Q: What does GGA-PBEsol give for ZnS (space group No. 156) (-1.5% biaxial strain in the (10-10) plane)?
A: The lowest ω_opt(Γ) (< 0 if imaginary) is 32.03 cm-1.

Task: estimate the AM05 result for GaAgHf2 (space group No. 225).
Answer: lowest ω_opt(Γ) (< 0 if imaginary) 110.4 cm-1

Task: estimate the GGA-PBEsol result for ZnCd3Te4 (space group No. 25).
Answer: lowest ω_opt(Γ) (< 0 if imaginary) 32.36 cm-1

Q: What does r²SCAN give for Al2GaInN4 (space group No. 111) (at 2.5 GPa)?
A: The lowest ω_opt(Γ) (< 0 if imaginary) is 165.7 cm-1, the mean phonon thermal conductivity κph at a temperature of 300 K is 97.53 W/m-K, the basal-plane (⊥ c) lattice thermal conductivity at room temperature is 106.1 W/m-K, the κL along the c axis at room temperature is 80.48 W/m-K and the directionally averaged lattice thermal conductivity at room temperature without isotope scattering is 99.74 W/m-K.

Task: estimate the DFT-LDA result for Hg2Cd3 (space group C2/m) (remark: doubtful: it relaxed to a cell whose proportions differ from the given one's by over 8%).
Answer: lowest ω_opt(Γ) (< 0 if imaginary) 50.63 cm-1

Q: What does PET-OMat-S+D3(BJ) (machine-learned potential) give for Zn6SeSTe4 (space group No. 23) (-1.6% biaxial strain in the (010) plane)?
A: The lowest ω_opt(Γ) (< 0 if imaginary) is 51.11 cm-1.

Task: estimate the HSE result for ZnNiNa2O4 (space group No. 10) (+2.4% uniaxial strain along [100], other dimensions held).
Answer: lowest ω_opt(Γ) (< 0 if imaginary) 106.1 cm-1

Task: estimate the GGA-PBEsol result for Al3GaN3As (space group No. 8).
Answer: lowest ω_opt(Γ) (< 0 if imaginary) 100.2 cm-1

Task: estimate the r²SCAN+D3(BJ)-ATM result for NbBiBa2O6 (space group No. 148) (+2% biaxial strain in the (0001) plane, other dimensions held).
Answer: lowest ω_opt(Γ) (< 0 if imaginary) -98.60 cm-1, orientationally averaged electronic relative permittivity εr,∞ 5.487, direction-averaged n(0) 2.342 and Δn (ne − no) -0.028

Q: What does GGA-PBEsol give for AlTiLaGe2 (space group No. 119)?
A: The lowest ω_opt(Γ) (< 0 if imaginary) is 116.4 cm-1.

Task: estimate the HSE result for Sn3CoHf2 (space group No. 65).
Answer: lowest ω_opt(Γ) (< 0 if imaginary) -83.62 cm-1

Task: estimate the PET-OMat-S (machine-learned potential) result for Mn6Se4TeS (space group Cm).
Answer: lowest ω_opt(Γ) (< 0 if imaginary) 36.66 cm-1

Q: What does HSE give for Ga2Co3Sr (space group No. 191) (remark: doubtful)?
A: The lowest ω_opt(Γ) (< 0 if imaginary) is 82.61 cm-1.

Task: estimate the PET-MAD-S 1.6 (machine-learned potential) result for Fr2LiTl3Cl6 (space group Amm2).
Answer: lowest ω_opt(Γ) (< 0 if imaginary) -192.3 cm-1

Q: What does GGA-PBEsol give for In2Sc2LaN5 (space group No. 44)?
A: The lowest ω_opt(Γ) (< 0 if imaginary) is -199.7 cm-1.

Q: What does GGA-PBEsol give for BiCuRb2 (space group No. 63)?
A: The lowest ω_opt(Γ) (< 0 if imaginary) is 11.54 cm-1.

Q: What does SevenNet-0 (machine-learned potential) give for GaAl3La4O12 (space group No. 2)?
A: The lowest ω_opt(Γ) (< 0 if imaginary) is 21.42 cm-1.

Task: estimate the GGA-PBEsol result for Rh2Zr (space group No. 227).
Answer: lowest ω_opt(Γ) (< 0 if imaginary) -91.12 cm-1

Q: What does HSE give for CoSn2 (space group I4/mcm)?
A: The lowest ω_opt(Γ) (< 0 if imaginary) is 101.0 cm-1.

Q: What does HSE give for Hf2ZrPb3 (space group Cmmm)?
A: The lowest ω_opt(Γ) (< 0 if imaginary) is 55.27 cm-1.

Task: estimate the GFN1-xTB (tight binding) result for PbSn2Si5 (space group No. 111) (-1.5% uniaxial strain along [001]).
Answer: lowest ω_opt(Γ) (< 0 if imaginary) 26.49 cm-1

Q: What does MEAM (force field) give for B20 AlPt (+1.2% uniaxial strain along [111])?
A: The lowest ω_opt(Γ) (< 0 if imaginary) is 88.12 cm-1.

Q: What does r²SCAN give for AlIn3P3As (space group No. 25)?
A: The lowest ω_opt(Γ) (< 0 if imaginary) is 58.14 cm-1.

Q: What does optB88-vdW give for rhombohedral graphite (C) (space group R-3m) (+3.38% shear strain between [1-100] and [11-20])?
A: The lowest ω_opt(Γ) (< 0 if imaginary) is 842.5 cm-1.